Computed values

| Compound | Symmetry | Case | Method | Lowest optical phonon at the zone centre (negative if imaginary) [cm⁻¹] |
|---|---|---|---|---|
| V4CuTe8 | F-43m | - | DFT-PBEsol | 68.44 |
| C6H15Cl3CuN2O | Pna21, #33 | P = 0.5 GPa | rVV10 | 33.73 |